Within r2SCAN, an O atom (bonded to 2 Ga and 2 Zn; 3.80 Å from the defect) at interstitial H (charge +1; as a hydroxyl; nearest metals Zn at 2.3 Å, Ga at 2.5 Å, Ga at 2.6 Å, Zn at 2.7 Å and Ga at 3.1 Å) in amorphous 1:3:6 indium-gallium-zinc oxide (remark: such values missed their lab check; a learned potential made the glass) is found to have a ¹⁷O C_Q of -2.22 MHz and an EFG asymmetry parameter η of 0.55. An O atom (bonded to 1 In and 3 Zn; 2.98 Å from the defect) at an O vacancy with one H 3.9 Å away (charge -1; as H on metal; the missing O was bonded to 1 In and 3 Zn; the metals nearest to the vacant site are In at 1.7 Å, Zn at 1.8 Å, In at 2.4 Å, In at 2.5 Å and Zn at 3.2 Å) in a-InZnO (In:Zn = 1:2) was studied in LAK on r2SCAN geometries (remark: such values missed their lab check; a learned potential made the glass; it may ionize in a larger cell; metals trap two of the electrons, and in HSE06 such forms are almost never as stable as charge +1; includes a lasting rearrangement of the glass), where its ¹⁷O C_Q equals -1.29 MHz. the reaction Cu(hfac)(cod)* → Cu(cyclo[CCH2CH2CHCHCH2CH2CH])(hfac)* + H* on Al-terminated θ-CuAl2(001) precovered with 21.9 Cu per nm² (1.83 nm² cell, cod: 1,5-cyclooctadiene, hfac: hexafluoroacetylacetonate) was studied in harmonic transition-state theory on optB88-vdW//rev-vdW-DF2 (remark: the same calculation in rev-vdW-DF2 missed its lab check on clean surfaces' barriers; the surface itself rearranges; the layer rearranges into a lower form than its reference; an adsorbed state may be short-lived; it may split as it lands; counts from the reactant's rearranged layer; the layer is metastable; may be too fast, as any rise to the separated fragments isn't counted), where its log₁₀ of the forward rate constant k_f (s⁻¹) at 200 °C equals 3.4, its log₁₀ of the forward rate constant k_f (s⁻¹) at 300 °C equals 5.0 and its log₁₀ of the forward rate constant k_f (s⁻¹) at 400 °C equals 6.1. Within r2SCAN, the 15 non-hydroxyl O atoms (those within 4 Å of the defect) at interstitial H (charge +1; as a hydroxyl; nearest metals Ga at 2.4 Å, Ga at 2.5 Å, Ga at 2.5 Å, Zn at 3.0 Å and Ga at 3.1 Å) in amorphous Ga-Zn oxide (Ga:Zn = 5:1) (remark: not checked against measurements; a learned potential made the glass; without the cell's charged background, about 0.2 eV higher per unit of positive charge) is found to have a mean initial-state ΔE_B(O 1s) relative to the same atoms with no defect of 0.19 eV. Within PBEsol, the band of the Ga-O stretch of OH bonded to Ga and In (2 modes per cell) at the reacting site after the step O-GaMe2* + H2O → O-GaMe(OH)* + CH4 (earlier: GaMe3 binds at O-H and loses Me as CH4) on amorphous InGaZnO4 with 6.9 OH per nm² (1.2 nm² cell) (remark: not checked against measurements; one small patch, and a learned potential made the glass; the product may have lower forms; rough, from few k-points) is found to have an IR intensity per cell summed over both in-plane directions of 130 km/mol. An O atom (bonded to 4 Zn; 3.65 Å from the defect) at interstitial H (charge +1; as a hydroxyl; nearest metals Ga at 2.4 Å, Zn at 2.4 Å, Zn at 2.5 Å, Ga at 2.6 Å and Zn at 2.7 Å) in a-GaZnO (Ga:Zn = 1:5) was studied in LAK on r2SCAN geometries (remark: such values missed their lab check; a learned potential made the glass), where its ¹⁷O C_Q equals -1.34 MHz. Within optB86b-vdW on r2SCAN geometries, Ag migration by the vacancy mechanism in IrSi (Pnma) (on Si's site, paired with a vacancy of Si, axes b < a < c) (remark: not checked against measurements; activation energies built on it missed their lab check) is found to have a migration energy along [010] of 1.07 eV, an E_m (3D), upper bound of 1.98 eV and a highest saddle-point energy for solute jumps, relative to the most stable solute–vacancy pair of 0.26 eV. Within r2SCAN, a Zn atom (bonded to 4 O; 3.05 Å from the defect) at interstitial H (charge -1; as a hydroxyl; nearest metals Zn at 2.3 Å, Zn at 2.6 Å, In at 2.7 Å, In at 2.9 Å and In at 2.9 Å) in amorphous In-Ga-Zn oxide (In:Ga:Zn = 5:1:6) (remark: such values missed their lab check; a learned potential made the glass; it may ionize in a larger cell; metals trap two of the electrons, and in HSE06 such forms are almost never as stable as charge +1; includes a lasting rearrangement of the glass) is found to have a zinc-67 quadrupolar coupling C_Q of 19.8 MHz and an EFG asymmetry parameter η of 0.49. An O atom (in C11H10Co2O5; bonded to C; one of 3 alike) of the adsorbed product of the step CCTBA → CO* + C11H10Co2O5* (CCTBA dissociates at its Co-C bond) on bare m-HfO2(-111) surface (coverage = 0.76/nm2) was studied in r2SCAN ΔSCF on r2SCAN+rVV10 geometries (remark: not checked against measurements; the product may have lower forms; less sure, as electrons probably drifted into a level that the hole pulls down), where its core-level O 1s binding-energy shift (relative to O bonded to C in gaseous CCTBA) equals -0.61 eV and its final-state (screening) part of the O 1s shift (relative to O bonded to C in gaseous CCTBA) equals -0.87 eV. Within r2SCAN, V_N near the Al0.25Ga0.75N/GaN(0001) interface, with the Al0.25Ga0.75N pseudomorphic (1.6 Å into the Al0.25Ga0.75N from interface 2, the N face, (000-1), of GaN against Al0.25Ga0.75N) (remark: one site in one model; shallow levels aren't counted) is found to have a stable charge state for E_F from E_V to E_C in GaN of 1 e. Within HSE06, calcium replacing aluminum adjacent to chlorine replacing oxygen in corundum (Al2O3) (charge +2, spin 1, about C1 symmetry, nucleus: O with 3 Al at 1.85 to 1.93 Å, 1 Ca at 2.09 Å and 1 O at 2.11 Å, 2.11 Å from the atom with the most spin) is found to have an isotropic ¹⁷O HFCC of -38.3 MHz, an anisotropic part b of the ¹⁷O hyperfine interaction (A∥ = a_iso + 2b) of -30.2 MHz, a ¹⁷O nuclear quadrupole coupling e²Qq/h of -5.28 MHz, an EFG asymmetry parameter η of 0.28, a Voronoi spin population of the atom of 0.356 electrons and a l = 0 projected spin population in the atom's PAW sphere of 0.012 electrons. wurtzite GaN co-doped with Ca (8.33% of cation sites) and Hf (8.33% of cation sites) (ε = 0% (biaxial), (0001) film, Ga40Ca4Hf4N48 SQS supercell, collective wurtzite-to-wurtzite inversion via the layered-hexagonal geometry) was studied in r2SCAN+rVV10, where its volume per cation site (TS) equals 23.02 Å^3, its c/a ratio at the transition state equals 1.531 and its calculated band gap (at the transition state) equals 1.92 eV. Within HSE06, V_As near the Al0.25Ga0.75As/GaAs(001) interface, with the Al0.25Ga0.75As pseudomorphic (distance from interface 1 into GaAs = 9.2 Å, 4 bonds to Ga) (remark: one site in one model; a metastable level; the defect moves or rebonds away from this site; not converged with the cell's size; this method missed its lab check) is found to have a vertical CTL from q = -2 to q = -3 with respect to the GaAs VBM of 0.99 eV, a reorganisation energy released in charge state -3 after vertical charge transition from -2 of 0.27 eV, a vertical CTL from q = -3 to q = -2 with respect to the GaAs VBM of 0.57 eV, a reorganisation energy released in charge state -2 after vertical charge transition from -3 of 0.15 eV and a ΔQ (-2/-3) of 3.4 amu^½ Å. Within rev-vdW-DF2, an ordered monolayer of the carboxylic acid C8H8O2 (R-COOH → RCOO* + H*, R = benzyl, H* on a surface anion) on bare monoclinic ZrO2(-111) (4.51 molecules per nm², 2 per cell) (remark: not checked against measurements) is found to have a ΔE_rxn per molecule (vs uncoated surface + gas, negative if favourable) of -2.18 eV and an energy change per unit area on reaction of the gas with the uncoated surface (negative if energy is released) of -9.8 eV/nm². Within LAK on r2SCAN geometries, a Ga atom (with a share of the trapped electrons; neighbours O at 1.89, 1.93 and 1.95 Å; nearest metal In at 2.71 Å; 1.59 Å from the defect) at an O vacancy (charge 0; the missing O was bonded to 1 In and 2 Ga; nearest metals Ga at 1.6 Å, In at 1.7 Å, Ga at 1.9 Å, Ga at 3.0 Å and Ga at 3.4 Å) in a-InGaO (In:Ga = 1:2) (remark: such values missed their lab check; a learned potential made the glass) is found to have a ⁷¹Ga quadrupolar coupling constant C_Q of 16.0 MHz and an EFG asymmetry parameter η of 0.39. Within binary-encounter-Bethe (BEB) theory on Hartree-Fock orbitals with an ωB97M-V threshold, gaseous PdF(hfac) (name: fluoro(hexafluoroacetylacetonato)palladium) (remark: not checked against measurements) is found to have an electron-impact total ionization cross section (TICS) at 100 eV of 19.5 Å², an electron-impact total ionization cross section (TICS) at 200 eV of 18.0 Å², an electron-impact total ionization cross section (TICS) at 500 eV of 11.9 Å² and an electron-impact total ionization cross section (TICS) at 1000 eV of 7.61 Å². Within r2SCAN+rVV10, the band of the rock of GeH3 bonded to Ge (2 modes per cell) at the reacting site after the step GeH4(g) → GeH3* + H* (at two bonded surface atoms (bare Ge and bare Ge)) on Ge(110) covered with hydrogen except at the reacting site (simulation cell of 1.4 nm²) (remark: not checked against measurements; the product may have lower forms) is found to have an IR intensity per cell from the dynamic dipole normal to the surface of 1.8 km/mol. Within RPBE on rescaled r2SCAN geometries, a free-standing 1.79 nm thick (001) film of PtSi (Pnma) (24 atomic layers, both faces Si-terminated and cut 0.66 Å above the next Pt layer, 300 K, current along [010]) (remark: not checked against measurements) is found to have a G_ball/W (ΔE_F = -0.2 eV) of 12.0 G₀/nm, a G_ball/W (ΔE_F = -0.1 eV) of 11.0 G₀/nm, a G_ball/W (ΔE_F = +0.1 eV) of 9.76 G₀/nm and a G_ball/W (ΔE_F = +0.2 eV) of 9.56 G₀/nm. An ordered monolayer of the thiol C11H22S (R-SH → RS* + ½ H2, R = undec-10-enyl) on bare TiN(100) (3.74 molecules per nm², 1 per cell) was studied in BEEF-vdW on rev-vdW-DF2 geometries (remark: this kind of calculation missed its lab check; such changes were mostly too negative), where its work function change upon coating equals 1.27 eV. Within HSE06 ΔSCF on r2SCAN+rVV10 geometries, a surface Al atom (bonded to 3 N, and to F of the adsorbate; 0.2 Å above the adsorbate-free surface's top heavy atom) beside reacted MoF6 (split into F4Mo (on Al and N) and 2 × F (on Al)) on pristine AlN(10-10) (coverage = 1.08/nm2) (remark: its lab check passed, but had no case like this; its calibration, in a metal, may not carry over; other products may be lower) is found to have a binding energy E_b of the aluminum 2p3/2 level with respect to the vacuum level of the surface without adsorbates (calibrated to one measured line) of 77.23 eV. Within RPBE on r2SCAN geometries, antimony at a substitutional site in Al (Fm-3m) (remark: not checked against measurements) is found to have a solution energy of Sb relative to bulk Sb of 1.16 eV. the NbOI2-type TiOBr2 monolayer (antipolar state, polarization alternating row by row of cells, polar form's lattice parameters) was studied in LDA (remark: not checked against measurements), where its relative energy (polar phase set to zero) equals 1.7 meV per 8-atom cell. aqueous-phase scission of the gallium–arsenic bond in Ga(OH)2(H2O)-AsH2 (a molecular model for GaAs) by the OH⁻ ion (no additional explicit H2O molecules, 1 mol/L etchant, hydrolytic route) was studied in ωB97M-V/C-PCM//B3LYP-D4 (remark: this method missed its lab check; the change with temperature is unreliable; the metal has fewer neighbors than in many solids, so may react far more easily than its film; the metal may hold too few waters; with so few waters the barrier may be far off; ωB97M-V's barriers on metals are below measured ones), where its common logarithm of the transition-state theory (TST) rate per bond per second in 1 molar etchant at 80 °C equals -0.8. An O atom (neighbours Ga at 1.87 Å (which has 4 O), Ga at 1.91 Å (3 O), Ga at 1.95 Å (5 O); 3.55 Å from the defect) at an O vacancy (charge 0; the missing O was bonded to 4 Ga; nearest metals Ga at 2.0 Å, Ga at 2.1 Å, Ga at 2.3 Å, Ga at 2.3 Å and Ga at 3.1 Å) in amorphous Ga2O3 was studied in HSE06 ΔSCF on r2SCAN geometries (remark: not checked against measurements; a learned potential made the glass), where its core-electron binding energy shift ΔCEBE of O 1s from the O mean in the defect-free film equals -0.32 eV. Within PBEsol ΔSCF on r2SCAN+rVV10 geometries, a C atom (in C5HF6O2; bonded to H and 2 C) of reacted hexafluoroacetylacetone (enol) (split into C5HF6O2 (on Zn) and H (on O)) on bare wurtzite ZnO(10-10) (coverage 0.75 per nm²) (remark: not checked against measurements; other products may be lower) is found to have a C 1s core-level shift (CLS) referenced to C bonded to H and 2 C atoms in gas-phase hexafluoroacetylacetone (Hhfac) of -1.94 eV. Within HSE06 on r2SCAN geometries, an O atom (bonded to 3 In and 1 Zn; 2.84 Å from the defect) at two interstitial H from a split H2 (charge 0; as one H on metal and a hydroxyl; the metals nearest to either H are Zn at 1.6 Å, Zn at 1.7 Å, In at 2.6 Å, Zn at 2.6 Å and In at 2.6 Å) in a-InZnO (In:Zn = 2:1) (remark: such values missed their lab check; a learned potential made the glass) is found to have a ¹⁷O C_Q of -3.34 MHz. O interstitial near the Si(110) interface with SiO2 (interface 2, 1.2 Å deep in Si, 2 bonded Si neighbours when charged 0, 2 when charged -2) was studied in HSE06 (remark: one site in one model; its rebonding leaves an atom further out short of a bond; a charge may be bound only by the small cell; this method missed its lab check), where its effective correlation energy U_eff at charge state -1 equals -2.75 eV. Within PBEsol, the band of the bend of SiH bonded to B, two Si and Sn (2 modes per cell) at the reacting site after the step BH3(g) → BH2* + H* (at the two atoms of one dimer (bare Si and bare Sn)) on clean Si(001)-2×1 (2.4 nm² cell) (remark: not checked against measurements; the product may have lower forms) is found to have an IR intensity per cell from the dynamic dipole normal to the surface of 1.5 km/mol. The band of the Si-O stretch of OH bonded to Si (mixed with the motion of the slab's own bonds; the lower in wavenumber of 2 such; 4 modes per cell) at the reacting site before the step O-H* + Hf(NEtMe)4 → O-Hf(NEtMe)3* + HNEtMe on amorphous SiO2 with 4.1 OH per nm² (1.5 nm² cell) was studied in PBEsol (remark: such values missed their lab check in r2SCAN+rVV10; one small patch, and a learned potential made the glass), where its harmonic freq. (intensity-weighted avg.) equals 944 cm^-1. Within r2SCAN, Mg_Ir substitutional defect in amorphous Ir45Ta55 (averaged over sites) (remark: this method missed its lab check; a learned potential made the glass; only 1 site gave a value; sites were chosen for an easy hop of the host's atom) is found to have a ΔE_a vs Ir self-diffusion, vacancy hop (barrier difference − binding) of 0.05 eV. Within TASK, interstitial hydrogen near the 4H-SiC(0001)/Al2O3 interface (3.8 Å into the amorphous Al2O3 from interface 2, the C face, (000-1), of 4H-SiC against Al2O3, bonded to 2 O at charge +1, bonded to 1 O at charge -1) (remark: one site in one model; shallow levels aren't counted; includes a wider rearrangement of the stack; involves a charge that breaks a bond of the interface's own; the H stays a proton, with its electrons on the stack's own atoms) is found to have a lowest-formation-energy charge state with the Fermi level at the valence band edge of 4H-SiC of 1 e and a stable charge state at the CBM of 4H-SiC of -1 e. the gas-phase abstraction Sc(Me-amd)Cp2 + OH → Sc(CH3NC(CH3)NCH2)Cp2 + H2O (Me-amd: N,N'-dimethylacetamidinate) was studied in ωB97X-D3(BJ), where its Hirshfeld charge of Sc in the first product equals 0.42 e, its O-H bond length in the second product (bond formed by the reaction) equals 0.96 Å, its O–H Mayer bond order in the second product (new bond) equals 1.00 and its Hirshfeld charge on O in the second product equals -0.33 e.